1. hexagonal DyCuSi (space group No. 194): DFT-r2SCAN 450 nm reflectance 30 %, 550 nm reflectance 49 %, 633 nm reflectance 62 %, 650 nm reflectance 62 %
2. Ra2SrPuO6 (space group P21/c): DFT-r2SCAN hole mass along the b-axis 3.9 m0, effective mass of holes in the c direction 8.7 m0
3. tetragonal YAuBi2 (space group No. 129): r2SCAN+rVV10 incompressibility 73 GPa
4. tetragonal Zr2Ni9Cu (space group No. 123): r2SCAN + spin-orbit coupling μ_orb of Cu (spins ∥ c) 0.003 Bohr magnetons, copper orbital moment m_orb for S ∥ a 0.003 Bohr magnetons